Within HSE03, BaHgCu2P2 (space group P-3m1) is found to have a computed bandgap energy of 0.00 eV. tetragonal RuO4 (space group I-42m) was studied in evGW0@r2SCAN, where its computed bandgap energy equals 5.96 eV.